Tricarbonyl(1,3-cyclohexadiene)ruthenium adsorbed on a full inhibitor layer of aniline (bound by aniline → C6H6N* + ½ H2; 5.4 per nm²) on bare Cu(111) slab (lateral cell area: 1.48 nm²) was studied in rev-vdW-DF2//r2SCAN+rVV10 (remark: not checked against measurements), where its molecular adsorption energy, E(surface + molecule) − E(surface) − E(molecule) equals -0.40 eV.
(cyclopentadienyl)tris(dimethylamido)hafnium adsorbed on a full inhibitor layer of CF3COOH (bound by CF3COOH + OH* → C2O2F3* + H2O; 3.4 per nm²), less one molecule per cell, on amorphous SiO2 with 4.1 OH per nm² (1.45 nm² cell) was studied in ωB97M-V//r2SCAN+rVV10 (remark: not checked against measurements; one patch of a glass that a learned potential made; the slab has a lower form), where its molecular adsorption energy, E(surface + molecule) − E(surface) − E(molecule) equals -0.89 eV.
The reaction [C4H9O3P]* + Ru(tmm)(CO)3 → [C4H9O3P]Ru(tmm)(CO)2* + CO (Ru(tmm)(CO)3 = tricarbonyl(trimethylenemethane)ruthenium) at a full inhibitor layer of butylphosphonic acid (bound by BuPO3H2 → PC4H10O3* + H*; 2.8 per nm²), less one molecule per cell, on OH-terminated wz-CoO(0001), 5.7 bridge-bonded OH per nm², a model for cobalt's native oxide (1.40 nm² surface unit cell, gas-phase pressure of 10 Pa) was studied in transition-state theory on optB88-vdW//r2SCAN+rVV10 (remark: not checked against measurements; an unconfirmed saddle; this method nearly closes the oxide's gap; with estimated vibrations), where its base-10 logarithm of the unimolecular rate constant from the adsorbed state in s⁻¹ at 250 °C equals -4.7.
The reaction [C4H9S]* + TiBr4 → Br* + [C4H9S]TiBr3 at a full inhibitor layer of butanethiol (bound by BuSH → C4H9S* + ½ H2; 5.7 per nm²) on bare Ru(0001) slab (1.57 nm² surface unit cell, gas-phase pressure of 10 Pa) was studied in transition-state theory on r2SCAN+rVV10 (remark: not checked against measurements; from a constrained structure, not a true saddle; the top may be a constrained point on the way into the layer; with estimated vibrations), where its log10 of net reaction events per site per second at 250 °C, disregarding competing reactions equals -20.2, its log10 of net reaction events per site per second at 400 °C, disregarding competing reactions equals -15.8 and its log10 of net reaction events per site per second at 550 °C, disregarding competing reactions equals -12.9.
The reaction [C8H17O3P]H* + MoO2Cl2 → [C8H17O3P]MoOCl2(OH)* at a full inhibitor layer of octylphosphonic acid (bound by OctPO3H2 → PC8H18O3* + ½ H2; 5.0 per nm²), less one molecule per cell, on TiN (100), bare (lateral cell area: 1.78 nm²) was studied in optB88-vdW//r2SCAN+rVV10 (remark: not checked against measurements; a higher saddle may lie on the way; its electronic state is in doubt; the top may be a constrained point on the way into the layer), where its energy of the transition state with respect to the separated reactants equals -0.11 eV.
Within transition-state theory on HSE06-D3(BJ)//r2SCAN+rVV10, the reaction Ru(PhEt)(Et-chd) → C16H21Ru* + H* (by C-H scission; Ru(PhEt)(Et-chd) = (1-ethyl-1,4-cyclohexadiene)(ethylbenzene)ruthenium) on amorphous MoO3 with 4.1 OH per nm² (a model of molybdenum's native oxide) (1.46 nm² cell, gas at 10 Pa) (remark: r2SCAN+rVV10 missed its lab check on sticking probabilities; a by-product's leaving isn't counted; a lower path may exist; an upper limit; from a constrained structure, not a true saddle; its electronic state is in doubt; one patch of a glass that a learned potential made; other bonds change too; the product can fall back, so it assumes a further step that takes 1 s; with estimated vibrations) is found to have a log10 of net reaction events per site per second at 150 °C, disregarding competing reactions of -6.0, a log10 of net reaction events per site per second at 250 °C, disregarding competing reactions of -2.4, a log10 of net reaction events per site per second at 350 °C, disregarding competing reactions of 0.1 and a log10 of net reaction events per site per second at 450 °C, disregarding competing reactions of 0.8.
Within transition-state theory on optB88-vdW//r2SCAN+rVV10, the reaction [C3H4F3S]* + MoO2Cl2 → Cl* + [C3H4F3S]MoO2Cl* at a full inhibitor layer of CF3C2H4SH (bound by CF3C2H4SH → C3H4SF3* + ½ H2; 5.9 per nm²), less one molecule per cell, on bare Mo(110) (1.54 nm² cell, gas at 10 Pa) (remark: not checked against measurements; from a constrained structure, not a true saddle; the reference layer relaxed to a lower form; the separated products may be too high; the top may be a constrained point on the way into the layer; with estimated vibrations) is found to have a log10 of net reaction events per site per second at 250 °C, disregarding competing reactions of -8.7, a log10 of net reaction events per site per second at 400 °C, disregarding competing reactions of -6.9 and a log10 of net reaction events per site per second at 550 °C, disregarding competing reactions of -5.7.
Within transition-state theory on ωB97M-V//r2SCAN+rVV10, the reaction O-[C3H9Si]* + MoO2Cl2 → O-MoO2Cl* + [C3H9Si]Cl at a full inhibitor layer of (dimethylamino)trimethylsilane (bound by SiMe3(NMe2) + H* → SiC3H9* + C2H7N; 3.1 per nm²) on hydroxylated monoclinic HfO2(-111), with 2.3 terminal OH and 2.3 bridging OH per nm² (1.31 nm² cell, gas at 10 Pa) (remark: not checked against measurements; an unconfirmed saddle; with estimated vibrations) is found to have an Arrhenius activation energy for reaction from the adsorbed state (400 °C) of 0.84 eV, a base-10 logarithm of the unimolecular rate constant from the adsorbed state in s⁻¹ at 400 °C of 4.5, a log10 k_r (reverse reaction, k_r in s⁻¹) at 400 °C of 0.3 and a base-10 logarithm of the reactive sticking coefficient, 400 °C of -9.9.
Within transition-state theory on optB88-vdW//r2SCAN+rVV10, the reaction O-H* + Hf(NMe2)4 → O-Hf(NMe2)3* + HNMe2 (Hf(NMe2)4 = tetrakis(dimethylamido)hafnium) on Si0.5Ge0.5(100) with OH on the Si end and H on the Ge end of each dimer, placed on alternate sides of the row (1.22 nm² surface unit cell, gas-phase pressure of 10 Pa) (remark: not checked against measurements; an upper limit; one random arrangement of the alloy) is found to have an E_a,des of the gaseous product at 250 °C (Arrhenius) of 0.70 eV and a log10(k_des/s⁻¹) of the gaseous product at 250 °C of 12.0.
MoCl5 adsorbed on a full inhibitor layer of phenol (bound by phenol → C6H5O* + H*; 1.7 per nm²) on a-Si3N4 with 4.3 NH2/nm² and 4.3 NH/nm² (lateral cell area: 1.16 nm²) was studied in transition-state theory on optB88-vdW//r2SCAN+rVV10 (remark: not checked against measurements; one patch of a glass that a learned potential made; the slab has a lower form; with estimated vibrations), where its Arrhenius activation energy of molecular desorption at 400 °C equals 1.68 eV, its log10(k_des/s⁻¹) for molecular desorption at 250 °C equals 3.0, its log10(k_des/s⁻¹) for molecular desorption at 400 °C equals 6.7 and its log10(k_des/s⁻¹) for molecular desorption at 550 °C equals 8.9.
Within r2SCAN+rVV10, the reaction Hf(MeCp)2Me2 → C14H19Hf* + H* (by C-H scission; Hf(MeCp)2Me2 = dimethylbis(methylcyclopentadienyl)hafnium) at a full inhibitor layer of acetylacetone (enol) (bound by Hacac → C5H7O2* + ½ H2; 2.7 per nm²), less one molecule per cell, on bare W(110) slab (lateral cell area: 1.48 nm²) (remark: not checked against measurements) is found to have an energy of the transition state with respect to the separated reactants of -0.58 eV, an activation energy E_a referenced to the adsorbed state of 0.97 eV, a change in transition-state energy due to the inhibitor (inhibited − uninhibited, most favorable site on each) of 2.01 eV and a reaction energy from the separated reactants to the adsorbed products of -1.74 eV.
Within transition-state theory on optB88-vdW//r2SCAN+rVV10, the reaction O-H* + Ru(EtCp)2 → O-Ru(EtCp)* + EtCpH (Ru(EtCp)2 = bis(ethylcyclopentadienyl)ruthenium) on hexagonal La2O3(0001) surface with a hydroxyl density of 10.0 OH/nm² (1.20 nm² surface unit cell, gas-phase pressure of 10 Pa) (remark: r2SCAN+rVV10 missed its lab check on sticking probabilities; the slab has a lower form; the surface has many forms, and lower ones may exist) is found to have an Arrhenius activation energy for reaction from the adsorbed state (250 °C) of 2.05 eV, a base-10 logarithm of the unimolecular rate constant from the adsorbed state in s⁻¹ at 250 °C of -7.5, a log10 k_r (reverse reaction, k_r in s⁻¹) at 250 °C of 9.9 and a base-10 logarithm of the reactive sticking coefficient, 250 °C of -15.7.
H2 adsorbed on a full inhibitor layer of trimethoxy(propyl)silane (bound by Si(nPr)(OMe)3 → SiC6H15O3* + ½ H2; 1.8 per nm²) on bare Pt(111) slab (lateral cell area: 1.67 nm²) was studied in r2SCAN+rVV10, where its dipole moment change per cell upon adsorption (positive end outward = positive) equals 0.00 e Å, its work function change upon adsorption equals 0.00 eV, its ZPE correction to E_ads equals 0.07 eV and its adsorption entropy from harmonic vibrational frequencies at 250 °C and 1 bar equals -82 J/(mol K).
The reaction Ru(tmm)(CO)3 → Ru(tmm)(CO)2* + CO (Ru(tmm)(CO)3 = tricarbonyl(trimethylenemethane)ruthenium) on Si(110):H with one Si–H bond per top-layer atom (1.25 nm² surface unit cell, gas-phase pressure of 10 Pa) was studied in transition-state theory on rev-vdW-DF2//r2SCAN+rVV10 (remark: this method missed its lab check on sticking probabilities), where its Arrhenius activation energy for reaction from the adsorbed state (250 °C) equals 1.75 eV, its base-10 logarithm of the unimolecular rate constant from the adsorbed state in s⁻¹ at 250 °C equals -3.7, its log10 k_r (reverse reaction, k_r in s⁻¹) at 250 °C equals 3.7 and its base-10 logarithm of the reactive sticking coefficient, 250 °C equals -18.2.
The reaction Ru(acac)3 → Ru(acac)2* + acac* (Ru(acac)3 = tris(acetylacetonato)ruthenium) on amorphous Al2O3 film surface with an areal OH density of 7.2/nm² (2.22 nm² surface unit cell, gas-phase pressure of 10 Pa) was studied in transition-state theory on rev-vdW-DF2//r2SCAN+rVV10 (remark: this method missed its lab check on sticking probabilities; a lower, reacted state exists; one patch of a glass that a learned potential made; the product can fall back, so it assumes a further step that takes 1 s; the slab has a lower form; with estimated vibrations), where its log10 of net reaction events per site per second at 150 °C, disregarding competing reactions equals -15.7, its log10 of net reaction events per site per second at 250 °C, disregarding competing reactions equals -16.2, its log10 of net reaction events per site per second at 350 °C, disregarding competing reactions equals -16.4 and its log10 of net reaction events per site per second at 450 °C, disregarding competing reactions equals -16.6.
The reaction C3H9OSi* + H* → C3H10OSi at a full inhibitor layer of (dimethylamino)trimethylsilane (bound by SiMe3(NMe2) + H* → SiC3H9* + C2H7N; 2.8 per nm²) on hydroxylated (0001) surface of wurtzite ZnO with 5.6 bridging OH groups per nm² (lateral cell area: 1.44 nm²) was studied in transition-state theory on optB88-vdW//r2SCAN+rVV10 (remark: r2SCAN+rVV10 missed its lab check on layers' densities and losses; the polar slab has an unscreened field; the saddle may be that of another motion), where its log10 of net reaction events per site per second at 150 °C, disregarding competing reactions equals -12.4, its log10 of net reaction events per site per second at 250 °C, disregarding competing reactions equals -6.5, its log10 of net reaction events per site per second at 350 °C, disregarding competing reactions equals -2.6 and its log10 of net reaction events per site per second at 450 °C, disregarding competing reactions equals 0.2.
The reaction Ru(CO)3(dmbd·H)* + H2 → Ru(CO)2(dmbd·H)(H2)* + CO on amorphous WO3 with 4.1 OH per nm² (a model of tungsten's native oxide), carrying the product of O-H* + Ru(dmbd)(CO)3 → O-Ru(CO)3(dmbd·H)* (lateral cell area: 1.46 nm²) was studied in r2SCAN+rVV10 (remark: one patch of a glass that a learned potential made; the saddle may be that of another motion), where its d_TS(Ru–H) of the bond formed in the reaction equals 2.86 Å, its Ru–C separation at the saddle point for the bond that breaks equals 3.94 Å and its TS imaginary frequency (lower bound) equals 70 cm⁻¹.
Within transition-state theory on optB88-vdW//r2SCAN+rVV10, the reaction hexyne → C6H10* (in which its C bonds to the surface's O; hexyne = 3-hexyne) on disordered RuO2 on Ru(0001) with an OH density of 3.8 nm⁻² (ruthenium native-oxide model) (1.57 nm² surface unit cell, gas-phase pressure of 10 Pa) (remark: r2SCAN+rVV10 missed its lab check on sticking probabilities; its electronic state is in doubt; one patch of a glass that a learned potential made; with estimated vibrations) is found to have a log10 of net reaction events per site per second at 150 °C, disregarding competing reactions of 2.6, a log10 of net reaction events per site per second at 250 °C, disregarding competing reactions of 2.0, a log10 of net reaction events per site per second at 350 °C, disregarding competing reactions of 1.5 and a log10 of net reaction events per site per second at 450 °C, disregarding competing reactions of 1.3.
Within ωB97M-V//r2SCAN+rVV10 with a CCSD(T) cluster correction, the reaction Ge-H* + Si2H6 → Ge-SiH2(SiH3)* + H2 on H-passivated Ge(100)-2×1 with each dimer atom bonded to one H (lateral cell area: 1.28 nm²) (remark: r2SCAN+rVV10 missed its lab check on barriers; other bonds change too) is found to have an energy of the transition state with respect to the separated reactants of 1.83 eV.
The reaction Hf(NMe2)4 → Hf(NMe2)3* + NMe2* (Hf(NMe2)4 = tetrakis(dimethylamido)hafnium) at a full inhibitor layer of aniline (bound by aniline → C6H6N* + ½ H2; 3.0 per nm²) on bare Rh(111) slab (lateral cell area: 0.99 nm²) was studied in optB88-vdW//r2SCAN+rVV10 (remark: not checked against measurements; its electronic state is in doubt; r2SCAN+rVV10's magnetism here may be an artefact; the inhibitors move aside, over an unknown barrier), where its reaction energy from the separated reactants to the adsorbed products equals -0.57 eV.
The initial uptake of tris(cyclopentadienyl)lanthanum with no inhibitor on adsorbate-free TiN(100) paired with non-crystalline HfO2 bearing 6.7 OH per square nanometre (P_prec = 10 Pa) was studied in transition-state theory on rev-vdW-DF2//r2SCAN+rVV10 (no better than guessing on published processes) (remark: this method missed its lab check on sticking probabilities; first steps on ideal surfaces, not a film's selectivity; one patch of a glass that a learned potential made; the limits are for a further step that takes 1 s or no time; this approach missed its lab check on selectivity; uptake on TiN(100) may be too high), where its lower limit of log10 of the uptake rate on TiN(100) over that on HfO2 at 150 °C equals -6.3, its lower limit of log10 of the uptake rate on TiN(100) over that on HfO2 at 250 °C equals -6.0, its lower limit of log10 of the uptake rate on TiN(100) over that on HfO2 at 350 °C equals -5.8, its upper bound on log10(r_TiN(100)/r_HfO2) at 150 °C equals 0.0, its upper bound on log10(r_TiN(100)/r_HfO2) at 250 °C equals -0.1 and its upper bound on log10(r_TiN(100)/r_HfO2) at 350 °C equals -0.5.
The reaction Hf(NMe2)4 → C8H23HfN4* + H* (by C-H scission; Hf(NMe2)4 = tetrakis(dimethylamido)hafnium) at a full inhibitor layer of (dimethylamino)trimethylsilane (bound by SiMe3(NMe2) → SiC3H9* + C2H6N*; 1.3 per nm²) on bare (001) face of TiSi2 in the C54 structure (Strukturbericht notation) (1.57 nm² surface unit cell, gas-phase pressure of 10 Pa) was studied in transition-state theory on rev-vdW-DF2//r2SCAN+rVV10 (remark: not checked against measurements; assumes that the H is carried off; the slab has a lower form; with estimated vibrations), where its log10 of net reaction events per site per second at 150 °C, disregarding competing reactions equals -10.8, its log10 of net reaction events per site per second at 250 °C, disregarding competing reactions equals -10.1 and its log10 of net reaction events per site per second at 350 °C, disregarding competing reactions equals -9.6.
Within ωB97M-V//r2SCAN+rVV10, the reaction O-H* + Hf(NEtMe)4 → O-Hf(NEtMe)3* + HNEtMe (Hf(NEtMe)4 = tetrakis(ethylmethylamido)hafnium) on OH-terminated 4H-SiC(0001) (one OH per surface Si atom) (lateral cell area: 1.80 nm²) (remark: r2SCAN+rVV10 missed its lab check on barriers; on the hexagonally stacked one of this polytype's two terraces) is found to have an activation energy E_a referenced to the adsorbed state of 0.27 eV and an energy of the transition state with respect to the separated reactants of -0.64 eV.
The reaction C4H9S* → C4H9* + S* at a full inhibitor layer of butanethiol (bound by BuSH → C4H9S* + ½ H2; 6.5 per nm²) on NiAl (110), bare (lateral cell area: 0.92 nm²) was studied in r2SCAN+rVV10, where its S–C separation at the saddle point for the bond that breaks equals 2.31 Å, its TS imaginary frequency (lower bound) equals 267 cm⁻¹ and its ZPVE contribution to the activation energy equals -0.06 eV.
The reaction [C4H9O3P]H* + Hf(NMe2)4 → [C4H9O3P]Hf(NMe2)3* + HNMe2 (Hf(NMe2)4 = tetrakis(dimethylamido)hafnium) at a full inhibitor layer of butylphosphonic acid (bound by BuPO3H2 → PC4H10O3* + ½ H2; 5.4 per nm²) on bare Co(0001) (1.47 nm² cell) was studied in optB88-vdW//r2SCAN+rVV10 (remark: not checked against measurements; a structure isn't fully relaxed; from a constrained structure, not a true saddle), where its energy of the transition state with respect to the separated reactants equals 3.91 eV and its activation energy E_a referenced to the adsorbed state equals 4.68 eV.
The reaction MoCl5 → MoCl4* + Cl* at a full inhibitor layer of acetylacetone (enol) (bound by Hacac + OH* → C5H7O2* + H2O; 3.1 per nm²) on amorphous Ta2O5 film surface with an areal OH density of 4.7/nm² (1.27 nm² surface unit cell, gas-phase pressure of 10 Pa) was studied in transition-state theory on optB88-vdW//r2SCAN+rVV10 (remark: not checked against measurements; a product has no bond to the surface, and might desorb; a surface atom is drawn up, over an unknown barrier; from a constrained structure, not a true saddle; one patch of a glass that a learned potential made; other bonds change too; the product can fall back, so it assumes a further step that takes 1 s; the slab has a lower form; with estimated vibrations), where its log10 of net reaction events per site per second at 400 °C, disregarding competing reactions equals 2.9 and its log10 of net reaction events per site per second at 550 °C, disregarding competing reactions equals 0.8.
The reaction Mo(NMe2)3* + H2 → MoH(NMe2)2* + HNMe2 (with further changes of bonds) on hydroxylated monoclinic ZrO2(-111), with 4.5 bridging OH per nm², carrying the product of O-H* + Mo(NMe2)4 → O-Mo(NMe2)3* + HNMe2 (1.33 nm² surface unit cell, gas-phase pressure of 10 Pa) was studied in transition-state theory on ωB97M-V//r2SCAN+rVV10 (remark: not checked against measurements; a structure isn't fully relaxed; other bonds change too; the precursor's own reaction is doubtful), where its E_a,des of the gaseous product at 250 °C (Arrhenius) equals 0.76 eV and its log10(k_des/s⁻¹) of the gaseous product at 250 °C equals 10.3.